First-principles data

CaZrN2 (P4/nmm) by PET-MAD-S 1.6 (machine-learned potential) -> E_form -1.60 eV atom⁻¹
A15 Mo3Al (Pm-3n) by PBEsol -> E_form -0.24 eV atom⁻¹
monoclinic Ga4Al2N4SbP (No. 8) by r2SCAN -> E_form -0.41 eV atom⁻¹
tetragonal Y2NiMg (No. 123) by LDA -> E_form -0.25 eV atom⁻¹
rhombohedral LaPtCu2 (No. 160) by WC -> E_form -0.43 eV atom⁻¹
hexagonal BaMgAg (No. 187) by BLYP -> E_form -0.37 eV atom⁻¹
trigonal Cd3Hg3S4Se2 (No. 156) by PBEsol -> E_form -0.41 eV atom⁻¹
monoclinic Sn3Si4C3 (No. 8) by LDA -> E_form 0.39 eV atom⁻¹
tetragonal Zr4C5 (No. 87) by MACE-MPA-0 (machine-learned potential) -> E_form -0.08 eV atom⁻¹
cubic YAlF6 (No. 225) by LDA -> E_form -4.09 eV atom⁻¹
orthorhombic SnP3 (tin triphosphide) (No. 25) by vdW-DF3-opt2 -> E_form 0.08 eV atom⁻¹
tetragonal AgGa3 (No. 123) by PET-OMAD-S (machine-learned potential) -> E_form 0.05 eV atom⁻¹